Computed values

When Eu₂O₂Te (I4/mmm, No. 139) is calculated with r2SCAN, the Eu 5d projected DOS at the Fermi level (states/eV per Eu atom) is 0.083, the Eu 4f projected DOS at the Fermi level (states/eV per Eu atom) is 1.84, the O 2p projected DOS at the Fermi level (states/eV per O atom) is 0.14, the Te 5s projected DOS at the Fermi level (states/eV per Te atom) is 0.010 and the Te 5p projected DOS at the Fermi level (states/eV per Te atom) is 0.93.

When Ta₄Nb₂Si₃C₃ (C2/c, No. 15) is calculated with r2SCAN, the Ta 5d projected DOS at the Fermi level (states/eV per Ta atom) is 0.39, the Nb 4d projected DOS at the Fermi level (states/eV per Nb atom) is 0.46, the Si 3p projected DOS at the Fermi level (states/eV per Si atom) is 0.23 and the C 2p projected DOS at the Fermi level (states/eV per C atom) is 0.090.

When α-V₅As₃ is calculated with r2SCAN, the V 3d projected DOS at the Fermi level (states/eV per V atom) is 0.95, the As 4s projected DOS at the Fermi level (states/eV per As atom) is 0.010 and the As 4p projected DOS at the Fermi level (states/eV per As atom) is 0.073.

We ran r2SCAN on Sr2RhPtIn4 (Amm2) and found that its Sr 4d projected DOS at the Fermi level (states/eV per Sr atom) is 0.31, its Rh 4d projected DOS at the Fermi level (states/eV per Rh atom) is 0.50, its Pt 5d projected DOS at the Fermi level (states/eV per Pt atom) is 0.18, its In 5s projected DOS at the Fermi level (states/eV per In atom) is 0.055 and its In 5p projected DOS at the Fermi level (states/eV per In atom) is 0.40.

When SrAg₃In₄ (P4/mmm, No. 123) is calculated with r2SCAN, the Sr 4d projected DOS at the Fermi level (states/eV per Sr atom) is 0.46, the Ag 4d projected DOS at the Fermi level (states/eV per Ag atom) is 0.054, the In 5s projected DOS at the Fermi level (states/eV per In atom) is 0.084 and the In 5p projected DOS at the Fermi level (states/eV per In atom) is 0.45.

We ran r2SCAN on Hf₂NiAu₃ (P4mm, No. 99) and found that its Hf 5d projected DOS at the Fermi level (states/eV per Hf atom) is 0.40, its Ni 3d projected DOS at the Fermi level (states/eV per Ni atom) is 0.15 and its Au 5d projected DOS at the Fermi level (states/eV per Au atom) is 0.033.

When Hf2Ti4In2N (I4/mmm) is calculated with r2SCAN, the Hf 5d projected DOS at the Fermi level (states/eV per Hf atom) is 0.64, the Ti 3d projected DOS at the Fermi level (states/eV per Ti atom) is 1.15, the In 5s projected DOS at the Fermi level (states/eV per In atom) is 0.012, the In 5p projected DOS at the Fermi level (states/eV per In atom) is 0.14 and the N 2p projected DOS at the Fermi level (states/eV per N atom) is 0.094.

When MgCu2P2 (P-3m1) is calculated with r2SCAN, the Cu 3d projected DOS at the Fermi level (states/eV per Cu atom) is 0.31 and the P 3p projected DOS at the Fermi level (states/eV per P atom) is 0.73.

When HfTi₂Ni₃PdAs₄ (Pm, No. 6) is calculated with r2SCAN, the Hf 5d projected DOS at the Fermi level (states/eV per Hf atom) is 0.24, the Ti 3d projected DOS at the Fermi level (states/eV per Ti atom) is 0.45, the Ni 3d projected DOS at the Fermi level (states/eV per Ni atom) is 0.16, the Pd 4d projected DOS at the Fermi level (states/eV per Pd atom) is 0.084, the As 4s projected DOS at the Fermi level (states/eV per As atom) is 0.004 and the As 4p projected DOS at the Fermi level (states/eV per As atom) is 0.062.

We ran r2SCAN on Hf6Si2P (P-62m) and found that its Hf 5d projected DOS at the Fermi level (states/eV per Hf atom) is 0.28, its Si 3p projected DOS at the Fermi level (states/eV per Si atom) is 0.081 and its P 3p projected DOS at the Fermi level (states/eV per P atom) is 0.020.

When Y₂Bi₂O₇ (Fd3̄m, No. 227) is calculated with r2SCAN, the Y 4d projected DOS at the Fermi level (states/eV per Y atom) is 0.10, the Bi 6s projected DOS at the Fermi level (states/eV per Bi atom) is 0.82, the Bi 6p projected DOS at the Fermi level (states/eV per Bi atom) is 0.037 and the O 2p projected DOS at the Fermi level (states/eV per O atom) is 0.56.

We ran r2SCAN on LuNi₄Cd (F4̄3m, No. 216) and found that its Lu 5d projected DOS at the Fermi level (states/eV per Lu atom) is 0.20, its Lu 4f projected DOS at the Fermi level (states/eV per Lu atom) is 0.004, its Ni 3d projected DOS at the Fermi level (states/eV per Ni atom) is 0.83 and its Cd 4d projected DOS at the Fermi level (states/eV per Cd atom) is 0.006.